Simulation summary

crystal; system; functional; remark; result
ZrCp(NMe2)3 adsorbed on Mo(110), with half a layer of O in threefold hollows (2×1); coverage 0.89 per nm², intact; r²SCAN+rVV10; at best metastable, as a reacted form is lower in r2SCAN+rVV10; "energy cost of deforming the surface to its adsorbed geometry 1.13 eV; adsorbate deformation energy 3.40 eV; adsorbate-surface interaction energy relative to the deformed fragments -6.71 eV; nonlocal dispersion component of E_ads -1.54 eV"
AlCl3 adsorbed on α-cristobalite SiO2(101) with 4.9 NH2 per nm²; coverage 0.61 per nm², intact; r²SCAN+rVV10; the surface is metastable, as it has a lower form; "energy cost of deforming the surface to its adsorbed geometry 0.47 eV; adsorbate deformation energy 0.52 eV; adsorbate-surface interaction energy relative to the deformed fragments -3.32 eV; nonlocal dispersion component of E_ads -0.27 eV; zero-point energy change upon adsorption (ΔZPE) 0.03 eV; highest normal-mode wavenumber of the adsorbate in the harmonic approximation 540 cm-1"
pyrrole adsorbed on Si0.5Ge0.5(100)-(2×1), with one H on each dimer atom; coverage 0.82 per nm², intact; r²SCAN+rVV10; one random arrangement of the alloy; "energy cost of deforming the surface to its adsorbed geometry 0.01 eV; adsorbate deformation energy 0.00 eV; adsorbate-surface interaction energy relative to the deformed fragments -0.33 eV; nonlocal dispersion component of E_ads -0.21 eV"
atomic H adsorbed on 4H-SiC(0001), with one H on each top Si atom; coverage 1.02 per nm²; r²SCAN+rVV10; "at best metastable, as a reacted form is lower in r2SCAN+rVV10; a bond of the surface opens"; "energy cost of deforming the surface to its adsorbed geometry 3.02 eV; adsorbate-surface interaction energy relative to the deformed fragments -3.15 eV; nonlocal dispersion component of E_ads -0.01 eV; zero-point energy change upon adsorption (ΔZPE) 0.30 eV; highest normal-mode wavenumber of the adsorbate in the harmonic approximation 2827 cm-1"
NbCl5 adsorbed on Ru(0001), with a full layer of H in fcc hollows; coverage 0.99 per nm², intact; r²SCAN+rVV10; -; "energy cost of deforming the surface to its adsorbed geometry 0.00 eV; adsorbate deformation energy 0.09 eV; adsorbate-surface interaction energy relative to the deformed fragments -0.71 eV; nonlocal dispersion component of E_ads -0.54 eV; zero-point energy change upon adsorption (ΔZPE) 0.01 eV; highest normal-mode wavenumber of the adsorbate in the harmonic approximation 445 cm-1"
TiF4 adsorbed on amorphous HfO2 with 6.7 OH per nm²; coverage 0.84 per nm², intact; r²SCAN+rVV10; "partly dissociated, with a bond stretched by over 18%; one small patch, and a learned potential made the glass; a bond of the surface opens"; "energy cost of deforming the surface to its adsorbed geometry 2.90 eV; adsorbate deformation energy 2.76 eV; adsorbate-surface interaction energy relative to the deformed fragments -8.18 eV; nonlocal dispersion component of E_ads -0.36 eV; zero-point energy change upon adsorption (ΔZPE) 0.04 eV; highest normal-mode wavenumber of the adsorbate in the harmonic approximation 716 cm-1"
Ga2Cl6 on hydroxylated α-Al2O3(0001) with 15.3 bridging OH per nm²; coverage 0.73 per nm², intact; r²SCAN+rVV10; "partly dissociated, with a bond stretched by over 18%; at best metastable, as a reacted form is lower in r2SCAN+rVV10"; "energy cost of deforming the surface to its adsorbed geometry 1.53 eV; adsorbate deformation energy 3.41 eV; adsorbate-surface interaction energy relative to the deformed fragments -7.53 eV; nonlocal dispersion component of E_ads -0.66 eV"
pyridine adsorbed on bare anatase TiO2(101); coverage 0.86 per nm², intact; r²SCAN+rVV10; -; "energy cost of deforming the surface to its adsorbed geometry 0.25 eV; adsorbate deformation energy 0.02 eV; adsorbate-surface interaction energy relative to the deformed fragments -1.62 eV; nonlocal dispersion component of E_ads -0.30 eV"
Zr(NMe2)4 adsorbed on fluorinated monoclinic ZrO2(-111), with 18.0 F per nm²; coverage 0.75 per nm², intact; r²SCAN+rVV10; "the surface is metastable, as it has a lower form; a bond of the surface opens"; "energy cost of deforming the surface to its adsorbed geometry 2.02 eV; adsorbate deformation energy 2.01 eV; adsorbate-surface interaction energy relative to the deformed fragments -6.76 eV; nonlocal dispersion component of E_ads -0.97 eV"
MeCHO adsorbed on bare W(110); coverage 0.88 per nm², intact; r²SCAN+rVV10; -; "energy cost of deforming the surface to its adsorbed geometry 0.18 eV; adsorbate deformation energy 3.15 eV; adsorbate-surface interaction energy relative to the deformed fragments -5.90 eV; nonlocal dispersion component of E_ads -0.37 eV"
SiH3 adsorbed on the clean, buckled-dimer Si(100)-p(2×2) surface; coverage 0.85 per nm², intact; r²SCAN+rVV10; at best metastable, as a reacted form is lower in r2SCAN+rVV10; "energy cost of deforming the surface to its adsorbed geometry 0.39 eV; adsorbate deformation energy 0.01 eV; adsorbate-surface interaction energy relative to the deformed fragments -3.19 eV; nonlocal dispersion component of E_ads -0.13 eV; zero-point energy change upon adsorption (ΔZPE) 0.10 eV; highest normal-mode wavenumber of the adsorbate in the harmonic approximation 2218 cm-1"
CO on clean NiSi(010) (Pnma setting, b the shortest axis); coverage 0.89 per nm², intact; r²SCAN+rVV10; "the thin slab distorts; the surface is metastable, as it has a lower form"; "energy cost of deforming the surface to its adsorbed geometry 0.18 eV; adsorbate deformation energy 0.01 eV; adsorbate-surface interaction energy relative to the deformed fragments -1.65 eV; nonlocal dispersion component of E_ads -0.13 eV; zero-point energy change upon adsorption (ΔZPE) 0.07 eV; highest normal-mode wavenumber of the adsorbate in the harmonic approximation 2078 cm-1"
H2O on a free-standing WS2 monolayer; coverage 0.72 per nm², intact; r²SCAN+rVV10; -; "energy cost of deforming the surface to its adsorbed geometry 0.00 eV; adsorbate deformation energy 0.00 eV; adsorbate-surface interaction energy relative to the deformed fragments -0.14 eV; nonlocal dispersion component of E_ads -0.08 eV; zero-point energy change upon adsorption (ΔZPE) 0.02 eV; highest normal-mode wavenumber of the adsorbate in the harmonic approximation 3878 cm-1"
MeOH adsorbed on Ge(100)-(2×1), with one OH and one H on each dimer, and every OH on the same side of the row; coverage 0.78 per nm², intact; r²SCAN+rVV10; -; "energy cost of deforming the surface to its adsorbed geometry 0.06 eV; adsorbate deformation energy 0.01 eV; adsorbate-surface interaction energy relative to the deformed fragments -0.85 eV; nonlocal dispersion component of E_ads -0.16 eV; zero-point energy change upon adsorption (ΔZPE) 0.06 eV; highest normal-mode wavenumber of the adsorbate in the harmonic approximation 3480 cm-1"
Pt(MeCp)Me3 adsorbed on bare cubic TaN(100), distorted; coverage 0.65 per nm², intact; r²SCAN+rVV10; "partly dissociated, with a bond stretched by over 18%; the thin slab distorts; the surface is metastable, as it has a lower form"; "energy cost of deforming the surface to its adsorbed geometry 0.80 eV; adsorbate deformation energy 4.14 eV; adsorbate-surface interaction energy relative to the deformed fragments -8.02 eV; nonlocal dispersion component of E_ads -1.01 eV"
OH adsorbed on bare Pt(111); coverage 0.94 per nm², intact; r²SCAN+rVV10; the program warned about an electronic state; "energy cost of deforming the surface to its adsorbed geometry 0.24 eV; adsorbate deformation energy 0.00 eV; adsorbate-surface interaction energy relative to the deformed fragments -2.57 eV; nonlocal dispersion component of E_ads -0.14 eV; zero-point energy change upon adsorption (ΔZPE) 0.14 eV; highest normal-mode wavenumber of the adsorbate in the harmonic approximation 3685 cm-1"